{"formula": "interstitial O in a-InGaZnO4 at a reduced density of 5.24 g/cm³", "case": "at a site where it rests at charge 0 as a peroxide ion, with O bonded to Ga at 1.93 Å, In at 2.28 Å, and O bonded to Zn at 1.96 Å, In at 2.22 Å", "xc": "DFT-r2SCAN", "remark": "a learned potential made the glass; not checked against measurements, and a related check on crystals missed; one site in one model", "(−2/0) transition level above the valence band [eV]": 0.57}
{"formula": "gaseous TaF5(NH3)", "case": "name: amminepentafluorotantalum", "xc": "binary-encounter-Bethe (BEB) theory on Hartree-Fock orbitals with an ωB97M-V threshold", "remark": "not checked against measurements; Hartree-Fock's electronic state may differ from DFT's", "Maxwellian-averaged ionization rate coefficient at an electron temperature of 2 eV [m³/s]": 1.7e-17, "Maxwellian-averaged ionization rate coefficient at an electron temperature of 3 eV [m³/s]": 3.1e-16, "Maxwellian-averaged ionization rate coefficient at an electron temperature of 5 eV [m³/s]": 4.2e-15, "Maxwellian-averaged ionization rate coefficient at an electron temperature of 10 eV [m³/s]": 3.8e-14}
{"formula": "reaction CN* → C* + N* on Si-terminated CoSi2(111)", "xc": "RPBE//rev-vdW-DF2", "remark": "not checked against measurements; the surface itself rearranges", "energy of reaction with all species adsorbed separately [eV]": 1.94}
{"formula": "amorphous Ta2O5 with an areal OH density of 4.7 groups/nm²", "case": "reaction O-H* + AlMe2(OiPr) → O-AlMe(OiPr)* + CH4 (first ligand exchange), 1.27 nm² cell", "xc": "r²SCAN+rVV10", "remark": "one patch of a glass that a learned potential made; the saddle covers only part of the step", "TS distance between the H and C atoms that become bonded [Å]": 1.44, "TS distance between the Al and O atoms that become bonded [Å]": 2.89, "TS bond length of the O–H bond that is cleaved [Å]": 1.21, "TS bond length of the Al–C bond that is cleaved [Å]": 2.08, "lower bound on ν_imag at the transition state [cm⁻¹]": 999}
{"formula": "Ga2O3 (amorphous)", "case": "Ga atom (bonded to 4 O; 2.98 Å from the defect) at interstitial H (charge -1; as a hydroxyl; nearest metals Ga at 2.6 Å, Ga at 2.6 Å, Ga at 2.8 Å, Ga at 2.8 Å and Ga at 2.9 Å)", "xc": "LAK on r²SCAN geometries", "remark": "such values missed their lab check; a learned potential made the glass; metals trap two of the electrons, and in HSE06 such forms are almost never as stable as charge +1", "⁷¹Ga C_Q [MHz]": -10.9}
{"formula": "isolated K⁰–Se⁰ atom pair", "case": "lowest electronic state found, classical scattering by the repulsive part of the potential, by centre-of-mass energy", "xc": "scalar-relativistic MP2", "remark": "not checked against measurements", "transport cross section at 100 eV [Å²]": 4.02, "transport cross section at 300 eV [Å²]": 2.36, "transport cross section at 1000 eV [Å²]": 1.14}
{"formula": "monoclinic HfO2", "sg": "P21/c", "case": "interstitial Hf, in its lowest form at each charge", "xc": "HSEsol", "remark": "the supercell may bias an open shell's anisotropy; not checked against measurements", "minimum eigenvalue of the elastic dipole tensor P(q = +3), electron chemical potential at the VBM (positive for a defect that expands the host) [eV]": 12.0, "intermediate principal component of the defect elastic dipole in charge state +3, Fermi energy at the valence-band maximum, positive for a defect that expands the host [eV]": 23.5, "most positive principal value of the elastic dipole tensor for charge state +3, Fermi level pinned at the VBM (positive for an expansive defect) [eV]": 29.6}
{"formula": "Mo(PhEt)2 adsorbed on Mo(110) precovered with 9.1 NH per nm²", "case": "1.75 nm² cell, PhEt: ethylbenzene", "xc": "rev-vdW-DF2", "remark": "the program warned about an electronic state", "longest C-C bond length in the adsorbate [Å]": 1.53, "maximum Mo–C bond distance in the adsorbate [Å]": 2.30}
{"formula": "(100) ScF3 at the fivefold site", "case": "ligand transfer F* + SiCl2(CH3)2 → Cl* + SiFCl(CH3)2, which hands Cl to a top Sc atom (originally bonded to 5 F), 1.62 nm² cell", "xc": "RPBE//r²SCAN+rVV10", "remark": "r2SCAN+rVV10 missed its lab check on barriers", "intrinsic activation energy (relative to the adsorbed reactant) [eV]": 1.09, "transition-state energy vs. reactants at infinite separation [eV]": 1.14, "E_a,rev (from the adsorbed products) [eV]": 1.20, "overall energy barrier, desorption included (largest energy rise from any state to any later state) [eV]": 1.14}
{"formula": "ScAl", "sg": "Pm-3m, #221", "case": "F in an interstitial position, under 1 bar of F2, if no compound forms", "xc": "DFT-r2SCAN", "remark": "not checked against measurements; beyond the dilute limit, so only a formal value", "log10 of the fluorine solubility (atoms per host atom) at 100 °C": 38.5, "log10 of the fluorine solubility (atoms per host atom) at 400 °C": 19.8, "log10 of the fluorine solubility (atoms per host atom) at 800 °C": 11.2}
{"formula": "amorphous In-Ga oxide (In:Ga = 3:1)", "case": "O atom (bonded to 3 In; to 4 In without the defect; 2.81 Å from the defect) at an O vacancy holding one H (charge -1; as H on metal; the missing O was bonded to 1 In and 2 Ga; nearest metals Ga at 1.8 Å, In at 2.0 Å, Ga at 2.7 Å, Ga at 3.0 Å and Ga at 3.5 Å)", "xc": "DFT-r2SCAN", "remark": "not checked against measurements; a learned potential made the glass; it may ionize in a larger cell; metals trap two of the electrons, and in HSE06 such forms are almost never as stable as charge +1; without the cell's charged background, about 0.2 eV higher per unit of positive charge; with the core hole its sign may differ", "O 1s binding energy shift in the initial-state approximation, relative to the O mean in the pristine film [eV]": -0.46, "ΔE_B(O 1s, initial state) with respect to the same site in the defect-free cell [eV]": -0.24}
{"formula": "unpassivated Si(100) surface, p(2×2) reconstruction with buckled dimers", "case": "etch step (*Si)2(*SiF)SiF → the surface without it + SiF2(g) (SiF2 leaving, with its neighbour's F; once the site has reacted with 1 F2), 1.18 nm² cell", "xc": "RPBE//r²SCAN+rVV10", "remark": "r2SCAN+rVV10 missed its lab check on barriers; for the first to leave a perfect terrace; it's only for a move to another site; other bonds change too; the saddle may be that of another motion", "overall energy barrier, desorption included (largest energy rise from any state to any later state) [eV]": 3.79}
{"formula": "amorphous InGaZnO_x (In/Ga/Zn molar ratio 1/3/2)", "case": "O atom (bonded to 1 In, 1 Ga and 1 Zn at 1.88 to 2.10 Å), defect-free, quenched sample 2", "xc": "DFT-r2SCAN", "remark": "such values missed their lab check; a learned potential made the glass", "NQCC C_Q for ¹⁷O [MHz]": 5.21, "quadrupole asymmetry parameter η": 0.66}
{"formula": "amorphous In-Zn oxide (In:Zn = 1:1)", "case": "O atom (bonded to 2 In and 1 Zn; 2.87 Å from the defect) at an O vacancy (charge 0; the missing O was bonded to 4 In; nearest metals In at 1.7 Å, In at 2.2 Å, In at 2.3 Å, In at 2.6 Å and Zn at 3.1 Å)", "xc": "HSE06 on r²SCAN geometries", "remark": "such values missed their lab check; a learned potential made the glass; includes a lasting rearrangement of the glass", "NQCC C_Q for ¹⁷O [MHz]": 5.12}
{"formula": "Sm-substituted polar orthorhombic Hf0.5Zr0.5O2 with Sm on 6.25% of cation sites and 1.56% of the O sites vacant to compensate it", "case": "stress-free, one quasi-random Hf15Zr15Sm2O63 cell, uniform polarization reversal with oxygen crossing the cation planes, through Pbcm", "xc": "DFT-PBEsol", "remark": "the same calculation in r2SCAN+rVV10 missed its lab check; real films switch at far lower fields", "intrinsic coercive field from max. dE/dP along the path, forward switching [MV/cm]": 17.3, "intrinsic coercive field from the maximum slope of the switching path, backward [MV/cm]": 16.5}
{"formula": "a-SiO2 slab with 4.1 surface OH per nm²", "case": "full inhibitor layer of (dimethylamino)trimethylsilane (bound by SiMe3(NMe2) + H* → SiC3H9* + C2H7N), 1.45 nm² cell, 2.8 molecules per nm²", "xc": "r²SCAN+rVV10", "remark": "one patch of a glass that a learned potential made; the slab has a lower form", "diameter of the largest gap after removing the most weakly bound molecule [Å]": 5.1, "van der Waals surface coverage": 0.79, "diameter of the widest gap between adsorbed molecules [Å]": 3.2, "mean vertical distance from the surface to the molecules' topmost atoms [Å]": 3.1}